Compound	Space group	System	Functional	Remark	Result
YSc2Hf3C6	No. 12	-	TM	-	density of states within about 0.4 eV of the Fermi level 0.481 states/eV per atom
L21 MnCo2Al	-	Sn-for-Mn substitution, substituted fraction x = 1/8	BEEF-vdW	-	substitution energy 1.00 eV
Ag2GaBS4(100)	No. 82	thickness t = 13.7 Å	r²SCAN+rVV10	-	ionization potential 5.92 eV
Nb3PdS6(11-20)	No. 148	thickness t = 8.7 Å	PBEsol	-	surface energy 0.51 J/m2
Ba3InSe4Cl	I4/mcm	neutral Cl vacancy, 36-atom cell	HSE06	doubtful: the result may owe much to the strain of another method's geometry	theoretical widest gap near the Fermi level 2.659 eV; net spin moment of the cell 1 μB; largest spin moment on one atom 0.026 μB
AgBS2	C2/c	-	BEEF-vdW	-	hole mass (harmonic mean over directions) 0.802 m_e
CdGeAs2	Cm	-	optB88-vdW	-	density of states within about 0.4 eV of the Fermi level 0.276 states/eV per atom
YPd2Al	No. 194	neutral Al-on-Y antisite, cell size N_atoms = 32	HSE12s	-	density of states within about 0.4 eV of the Fermi level 0.446 states/eV per atom
D024 TiPd3	P63/mmc	Co substituting for Pd (site 1 of 2), 1 in 36	PBEsol	-	density of states within about 0.4 eV of the Fermi level 0.354 states/eV per atom
Co5Pd3	No. 160	-	MACE-MPA-0 (machine-learned potential)	-	formation energy 0.09 eV/atom
VFe2SnPb2	No. 38	-	PBEsol	-	volume 19.0 Å³/atom
MnCr3Ga2	Amm2	-	MACE-MPA-0 (machine-learned potential)	-	formation energy -0.09 eV/atom